1. V-Rh-Ga compound VRh2Ga [No. 139], (100) surface plane, d_slab = 5.9 Å: HSE06 work function Φ 4.29 eV
2. vanadium molybdenum sulfide V2MoS6 [No. 12], 2D slab, 1 layer thick: r²SCAN work function Φ 5.77 eV
3. WSeTe, 2D slab: r²SCAN work function Φ 4.71 eV
4. strontium palladium zinc germanide SrPdZnGe2 [No. 119], (100) surface plane, d_slab = 8.5 Å: OFR2 work function Φ 3.75 eV
5. Zr-Ti-Zn compound Zr3Ti2Zn [No. 123], (110) surface plane, d_slab = 6.4 Å: LDA work function Φ 4.08 eV
6. h-W2N3, 2D slab, 1 layer thick: HSE12s work function Φ 7.61 eV
7. TiNbMo2N4 [P-6m2], (11-20) surface, 5.7 Å film: PBEsol work function Φ 3.67 eV
8. Ca-Mg-Zn compound Ca3Mg2Zn2, film, in (100) orientation,, approximately 11 Å thick, indexed in the unit cell of the ordered structure: LDA work function Φ 3.32 eV
9. Sc-Zr-Ni compound ScZrNi2 [No. 225], (110) surface plane, d_slab = 8.9 Å: GAM work function Φ 3.46 eV
10. Ti2RuAu [P4/mmm], (110) surface, 4.3 Å film: r²SCAN work function Φ 4.20 eV
11. Cs2TaBr6 [P-3m1], (0001) surface, 18.8 Å film: PBEsol work function Φ 3.51 eV
12. YNi2SiP [No. 107], (100) surface plane, d_slab = 7.7 Å: r²SCAN work function Φ 4.13 eV
13. Ta-Pd compound TaPd3, film, in (10-10) orientation,, t_film ≈ 14 Å, surface ∥ parent {10-10}_hex, Au replacing the outermost Pd: rMS-RPBEl work function Φ 4.74 eV
14. Hf-Pt-Pd compound HfPt3Pd4 [No. 71], (010) surface plane, d_slab = 9.9 Å: r²SCAN+SOC work function Φ 4.86 eV
15. strontium scandium antimonide SrScSb [No. 129], (100) surface plane, d_slab = 9.0 Å: WC work function Φ 2.26 eV
16. Mn-Fe-Co compound MnFe2Co3 [No. 65], (010) surface plane, d_slab = 6.0 Å: PBEsol work function Φ 4.99 eV